First-principles data

Crystal	System	Method	Remark	Mean size of the quadrupole coupling C_Q of ¹⁷O (over all) [MHz]	Mean size of the quadrupole coupling C_Q of ¹⁷O (over the 12 bonded to 3 metals) [MHz]	Mean size of the quadrupole coupling C_Q of ¹⁷O (over the 68 bonded to 4 metals) [MHz]	Mean size of the quadrupole coupling C_Q of ¹⁷O (over the 4 bonded to 5 metals) [MHz]
amorphous oxide of In and Zn in the atomic ratio 1:2	84 O atoms, melt-quench model no. 4, without defects	HSE06 on r2SCAN geometries	such values missed their lab check; a learned potential made the glass	2.76	4.10	2.52	2.71